DFT results

Calculations on AlBaPdZn (space group R3m) with DFT-HSE06 yield an elastic constant C13 of 13.44 GPa, an elastic constant C33 of 80.94 GPa, an elastic constant C44 of 4.24 GPa, a Poisson's ratio (Hill average) of 0.350, a longitudinal speed of sound in a polycrystal of 3.590 km/s and a transverse speed of sound in a polycrystal of 1.726 km/s. With DFT-PBEsol, we obtain for AuNiSrZn (space group R3m) an elastic constant C13 of 20.51 GPa, an elastic constant C33 of 80.41 GPa, an elastic constant C44 of 10.25 GPa, a Drude plasma energy (mean over directions) of 4.520 eV, a Drude plasma energy (in the basal plane) of 5.204 eV and a Drude plasma energy (along c) of 2.671 eV. Calculations on Na2MgZnAs2 (space group P-4m2) with DFT-PBEsol yield an elastic constant C13 of 19.92 GPa, an elastic constant C33 of 68.10 GPa, an elastic constant C44 of 19.62 GPa, a Poisson's ratio (Hill average) of 0.249, a longitudinal speed of sound in a polycrystal of 4.319 km/s and a transverse speed of sound in a polycrystal of 2.498 km/s. Calculations on AuNiTi2 (space group P4mm) with HSEsol yield an elastic constant C13 of 147.4 GPa, an elastic constant C33 of 228.4 GPa, an elastic constant C44 of 103.4 GPa, a Poisson's ratio (Hill average) of 0.318, a longitudinal speed of sound in a polycrystal of 5.188 km/s and a transverse speed of sound in a polycrystal of 2.679 km/s. With DFT-PBEsol, we obtain for K2O3Te (space group P321) an elastic constant C13 of 10.28 GPa, an elastic constant C33 of 41.17 GPa, an elastic constant C44 of 8.11 GPa, a Poisson's ratio (Hill average) of 0.300, a longitudinal speed of sound in a polycrystal of 3.397 km/s and a transverse speed of sound in a polycrystal of 1.817 km/s. With WC, we obtain for NiTa (space group P4/mmm) an elastic constant C13 of 196.0 GPa, an elastic constant C33 of 346.1 GPa, an elastic constant C44 of 124.4 GPa, a Poisson's ratio (Hill average) of 0.368, a longitudinal speed of sound in a polycrystal of 4.843 km/s and a transverse speed of sound in a polycrystal of 2.212 km/s. Calculations on CsF6LiTi (space group P312) with DFT-PBEsol yield an elastic constant C13 of 15.67 GPa, an elastic constant C33 of 41.20 GPa, an elastic constant C44 of 11.51 GPa, a Poisson's ratio (Hill average) of 0.305, a longitudinal speed of sound in a polycrystal of 3.530 km/s and a transverse speed of sound in a polycrystal of 1.868 km/s. Calculations on AgGaSiSe4 (space group I-4) with DFT-PBEsol yield an elastic constant C13 of 32.24 GPa, an elastic constant C33 of 57.79 GPa, an elastic constant C44 of 29.93 GPa, a Poisson's ratio (Hill average) of 0.265, a longitudinal speed of sound in a polycrystal of 3.561 km/s and a transverse speed of sound in a polycrystal of 2.015 km/s. Calculations on AgHfSn2 (space group P4/mmm) with DFT-PBEsol yield an elastic constant C13 of 80.35 GPa, an elastic constant C33 of 143.6 GPa, an elastic constant C44 of 32.22 GPa, a Drude plasma energy (mean over directions) of 5.614 eV, a Drude plasma energy (in the basal plane) of 5.633 eV and a Drude plasma energy (along c) of 5.575 eV. Calculations on Cd2P4SiSn (space group I-4) with DFT-PBEsol yield an elastic constant C13 of 58.95 GPa, an elastic constant C33 of 97.35 GPa, an elastic constant C44 of 46.23 GPa, a Poisson's ratio (Hill average) of 0.297, a longitudinal speed of sound in a polycrystal of 5.139 km/s and a transverse speed of sound in a polycrystal of 2.763 km/s. With DFT (LDA), we obtain for Ca2F2Se (space group I4/mmm) an elastic constant C13 of 38.11 GPa, an elastic constant C33 of 133.6 GPa, an elastic constant C44 of 21.59 GPa, a Poisson's ratio (Hill average) of 0.294, a longitudinal speed of sound in a polycrystal of 5.474 km/s and a transverse speed of sound in a polycrystal of 2.955 km/s. Calculations on AlRh2W (space group P4/mmm) with DFT-PBEsol yield an elastic constant C13 of 189.0 GPa, an elastic constant C33 of 378.3 GPa, an elastic constant C44 of 178.6 GPa, a Poisson's ratio (Hill average) of 0.262, a longitudinal speed of sound in a polycrystal of 6.056 km/s and a transverse speed of sound in a polycrystal of 3.441 km/s. With BEEF-vdW, we obtain for MoPdTa2 (space group P4/mmm) an elastic constant C13 of 157.5 GPa, an elastic constant C33 of 265.6 GPa, an elastic constant C44 of 76.86 GPa, a Drude plasma energy (mean over directions) of 5.214 eV, a Drude plasma energy (in the basal plane) of 4.919 eV and a Drude plasma energy (along c) of 5.759 eV. With DFT-PBEsol, we obtain for Al2CuNb (space group P4/mmm) an elastic constant C13 of 95.57 GPa, an elastic constant C33 of 248.6 GPa, an elastic constant C44 of 101.2 GPa, a Poisson's ratio (Hill average) of 0.241, a longitudinal speed of sound in a polycrystal of 6.714 km/s and a transverse speed of sound in a polycrystal of 3.921 km/s. Calculations on La2PSe (space group R-3m) with DFT-PBEsol yield an elastic constant C13 of 60.18 GPa, an elastic constant C33 of 110.5 GPa, an elastic constant C44 of 63.16 GPa, a Drude plasma energy (mean over directions) of 4.102 eV, a Drude plasma energy (in the basal plane) of 4.200 eV and a Drude plasma energy (along c) of 3.897 eV. With AM05, we obtain for Ba5Sb2OS (space group P4/mmm) an elastic constant C13 of 20.11 GPa, an elastic constant C33 of 75.23 GPa, an elastic constant C44 of 18.51 GPa, a Poisson's ratio (Hill average) of 0.254, a longitudinal speed of sound in a polycrystal of 3.669 km/s and a transverse speed of sound in a polycrystal of 2.108 km/s. With DFT-PBEsol, we obtain for AgCsMgTe2 (space group I-4m2) an elastic constant C13 of 13.91 GPa, an elastic constant C33 of 32.28 GPa, an elastic constant C44 of 11.86 GPa and a longitudinal speed of sound in a polycrystal of 2.721 km/s. With DFT-PBEsol, we obtain for Cs3KS2 (space group P-4m2) an elastic constant C13 of 10.04 GPa, an elastic constant C33 of 28.92 GPa, an elastic constant C44 of 4.01 GPa, a Poisson's ratio (Hill average) of 0.340, a longitudinal speed of sound in a polycrystal of 2.667 km/s and a transverse speed of sound in a polycrystal of 1.312 km/s. With HISS, we obtain for AuCu2In (space group P4/mmm) an elastic constant C13 of 107.3 GPa, an elastic constant C33 of 131.1 GPa, an elastic constant C44 of 73.18 GPa, a Poisson's ratio (Hill average) of 0.342, a longitudinal speed of sound in a polycrystal of 3.853 km/s and a transverse speed of sound in a polycrystal of 1.891 km/s. With DFT-PBEsol, we obtain for PSiTa2 (space group P4mm) an elastic constant C13 of 128.9 GPa, an elastic constant C33 of 309.9 GPa, an elastic constant C44 of 81.92 GPa, a Drude plasma energy (mean over directions) of 4.441 eV, a Drude plasma energy (in the basal plane) of 4.956 eV and a Drude plasma energy (along c) of 3.170 eV. With DFT-PBEsol, we obtain for MgSnTe2 (space group P3m1) an elastic constant C13 of 27.36 GPa, an elastic constant C33 of 53.70 GPa, an elastic constant C44 of 8.72 GPa, a Poisson's ratio (Hill average) of 0.358, a longitudinal speed of sound in a polycrystal of 3.227 km/s and a transverse speed of sound in a polycrystal of 1.518 km/s. With DFT-PBEsol, we obtain for InLaS2 (space group P63/mmc) an elastic constant C13 of 31.00 GPa, an elastic constant C33 of 68.20 GPa, an elastic constant C44 of 18.72 GPa, a Poisson's ratio (Hill average) of 0.316, a longitudinal speed of sound in a polycrystal of 3.766 km/s and a transverse speed of sound in a polycrystal of 1.953 km/s. With DFT-r2SCAN, we obtain for AgAlZr2 (space group P4/mmm) an elastic constant C13 of 92.78 GPa, an elastic constant C33 of 158.7 GPa, an elastic constant C44 of 77.90 GPa, a Poisson's ratio (Hill average) of 0.322, a longitudinal speed of sound in a polycrystal of 4.982 km/s and a transverse speed of sound in a polycrystal of 2.554 km/s. With DFT (LDA), we obtain for AsBr2ISr3 (space group P4/mmm) an elastic constant C13 of 9.23 GPa, an elastic constant C33 of 94.25 GPa, an elastic constant C44 of 13.43 GPa, a Poisson's ratio (Hill average) of 0.255, a longitudinal speed of sound in a polycrystal of 3.819 km/s and a transverse speed of sound in a polycrystal of 2.190 km/s. Calculations on Ge3Si11 (space group I-4m2) with DFT-PBEsol yield an elastic constant C13 of 58.20 GPa, an elastic constant C33 of 147.8 GPa, an elastic constant C44 of 71.54 GPa, a Poisson's ratio (Hill average) of 0.225, a Vickers hardness (empirical estimate) of 8.996 GPa and a longitudinal speed of sound in a polycrystal of 7.429 km/s. With DFT-PBEsol, we obtain for Ag2AuIn (space group Pmmm) an elastic constant C13 of 98.41 GPa, an elastic constant C33 of 135.8 GPa, an elastic constant C44 of 35.73 GPa, a Drude plasma energy (mean over directions) of 8.369 eV, a Drude plasma energy (in the basal plane) of 8.585 eV and a Drude plasma energy (along c) of 7.918 eV. With DFT-PBEsol, we obtain for NOSrY (space group P4/mmm) an elastic constant C13 of 59.28 GPa, an elastic constant C33 of 221.7 GPa, an elastic constant C44 of 81.75 GPa, a Poisson's ratio (Hill average) of 0.216, a longitudinal speed of sound in a polycrystal of 6.702 km/s and a transverse speed of sound in a polycrystal of 4.034 km/s. With DFT-HSE06, we obtain for BaCu2Si (space group R-3m) an elastic constant C13 of 20.17 GPa, an elastic constant C33 of 97.19 GPa, an elastic constant C44 of 13.09 GPa, a Poisson's ratio (Hill average) of 0.290, a longitudinal speed of sound in a polycrystal of 4.133 km/s and a transverse speed of sound in a polycrystal of 2.249 km/s. Calculations on Mg2O5Zn3 (space group I-4m2) with DFT-PBEsol yield an elastic constant C13 of 122.3 GPa, an elastic constant C33 of 157.2 GPa, an elastic constant C44 of 67.97 GPa, a Poisson's ratio (Hill average) of 0.361, a longitudinal speed of sound in a polycrystal of 6.482 km/s and a transverse speed of sound in a polycrystal of 3.025 km/s. With DFT-PBEsol, we obtain for K2CdSnS4 (space group I-42m) an elastic constant C13 of 8.64 GPa, an elastic constant C33 of 86.95 GPa, an elastic constant C44 of 9.26 GPa, a Poisson's ratio (Hill average) of 0.266, a longitudinal speed of sound in a polycrystal of 3.486 km/s and a transverse speed of sound in a polycrystal of 1.968 km/s. Calculations on CrGa2Te4 (space group P-3m1) with rVV10 yield an elastic constant C13 of 18.38 GPa, an elastic constant C33 of 59.44 GPa, an elastic constant C44 of 9.03 GPa, a largest spin moment on one atom of 3.429 μB and a Poisson's ratio (Hill average) of 0.320. Calculations on AlCdLa2 (space group P4/mmm) with DFT-PBEsol yield an elastic constant C13 of 47.05 GPa, an elastic constant C33 of 68.28 GPa, an elastic constant C44 of 35.05 GPa, a Poisson's ratio (Hill average) of 0.308, a longitudinal speed of sound in a polycrystal of 3.555 km/s and a transverse speed of sound in a polycrystal of 1.874 km/s.